hexagonal TlCoCl3 (10-10) in P63/mmc, 11.7 Å film by DFT-PBEsol → density of states N(E) averaged over approximately EF ± 0.2 eV 0.790 states/eV per atom, electron spin polarization in an energy window around EF -92.70 %, largest on-site spin moment 2.430 μB
rhombohedral KNa2SbCl6 in R3, neutral K self-interstitial, 30-atom cell by DSH → calculated energy separation between the highest filled and lowest empty states 3.291 eV, cell spin magnetic moment 1 μB, largest on-site spin moment 0.424 μB
tetragonal Cs2TeCl4I2 (1 0 1) in I4/mmm, 12.5 Å film by HISS+SOC → conduction band minimum below the vacuum level 3.55 eV
AlB2-type VB2 in P6/mmm, Te substituting for B, 3.12% Te by hybrid DFT (HSE06) → density of states N(E) averaged over approximately EF ± 0.4 eV 0.330 states/eV per atom
monoclinic YSc4AlN6 (1 0 0) in C2/m, 4.7 Å film by r²SCAN+D3(BJ) → electron work function 3.04 eV
cubic KTlCl2 (1 1 0) in Fm-3m, 5.3 Å film by DFT-PBEsol → conduction band minimum below the vacuum level 1.71 eV
tetragonal NbSiSb (1 0 1) in P4/nmm, 9.9 Å film by hybrid DFT (HSE06) → electron work function 4.79 eV
TaWMo2N4 in C2, neutral N interstitial, 24-atom cell, from the pure elements by r²SCAN+SOC → formation energy 2.78 eV
monoclinic ordered Sr4Te1.5Se1.5 in C2/m by DFT (r2SCAN) → density of states N(E) averaged over approximately EF ± 0.4 eV 0.235 states/eV per atom, ΔH_mix relative to Sr4Te3 (R-3m) and Sr4Se3 (R-3m) 23.20 meV/atom
kesterite Cu2ZnGeTe4, Zr replacing Zn, 1 in 4 by DFT-PBEsol → substitution energy 0.27 eV
hexagonal Nb4VN5 in P-6m2 by vdW-DF2 → density of states N(E) averaged over approximately EF ± 0.4 eV 0.179 states/eV per atom
2H-NbSe2, Ga replacing Nb, 1 in 8 by MACE-MPA-0 (machine-learned potential) (remark: doubtful: it includes the strain energy of another functional's geometry) → substitution energy 2.48 eV
Mo3Co in Pm-3n, Fe substituting for Co, 1 in 8 by DFT (LDA) (remark: doubtful: it includes the strain energy of another functional's geometry) → substitution energy -0.05 eV
La2Cu3AuAs4 in C222, Sb substituting for As (site 3 of 3), 1 in 12 by hybrid DFT (HSE06) → substitution energy 0.17 eV
tetragonal ZrTa3Nb4 in P4/mmm, neutral Ta-site vacancy (site 2 of 3), 32-atom cell, from the pure elements by SevenNet-l3i5 (machine-learned potential) → formation energy 2.99 eV
V5Ga3 in I-4m2, (100) surface, 9.1 Å film by DFT (r2SCAN) → surface energy γ 2.38 J/m2
hexagonal Nb4Co6GaGe in P-6m2 by DFT-PBEsol → calculated VBM–CBM gap 0.00 eV
rhombohedral TiTaCN (11-20) in R3m, 6.1 Å film by hybrid DFT (HSE06) → density of states N(E) averaged over approximately EF ± 0.2 eV 0.263 states/eV per atom
rhombohedral Ba3Ca3As4P2 in R32 by DFT (r2SCAN) → compression modulus 44 GPa
tetragonal RhNi4 (0 0 1) in I4/mmm, 8.7 Å film by r²SCAN+rVV10 → magnetic moment 0.80 Bohr magnetons per atom
tetragonal CeRu2P2 in I4/mmm by HSE12s → density of states N(E) averaged over approximately EF ± 0.4 eV 0.394 states/eV per atom
trigonal Ba3SrTa2O9 in P-3m1, Al replacing Ta, 1 in 4 by BLYP → calculated maximum gap around the Fermi energy 2.999 eV, calculated energy separation between the highest filled and lowest empty states 0.000 eV
monoclinic In7GaP7Sb in Cm, neutral In antisite on the P site (site 1 of 7), 32-atom cell, from the pure elements by DFT-PBEsol (remark: doubtful) → formation energy 2.04 eV
CoPd2CuO in P4/mmm by DFT (r2SCAN) (remark: doubtful) → mean atomic volume 13.1 Å^3/atom
Cd3Y3PtCu2 in P-62m by MS-B86bl → mean atomic volume 21.4 Å^3/atom
tetragonal Fe5Pt4Pd in P4/mmm by EAM (force field) → compression modulus 204 GPa
BaIrGeO6 in P312 by DFT-PBEsol (remark: not the ground state; doubtful; without LO-TO splitting) → highest-frequency Γ mode without LO–TO splitting 694 cm⁻¹
hexagonal Zr3RhNi2Ga3 (10-10) in P-62m, 17.9 Å film by HISS → calculated VBM–CBM gap 0.00 eV
TaTi3Mo2 in P4/mmm by hybrid DFT (HSE06) → calculated VBM–CBM gap 0.00 eV
Ca6ZnAl in I4/mmm, (100) surface, 13.2 Å film by hybrid DFT (HSE06) → electron work function 2.98 eV
RhPt2Al3, thin film exposing the (110) face, about 8 Å thick, with Ru for the outermost Al by hybrid DFT (HSE06) (remark: doubtful) → electron work function 4.75 eV
rhombohedral La2NiTiO6 (11-20) in R-3, 5.6 Å film by HISS (remark: not the ground state) → largest on-site spin moment 1.725 μB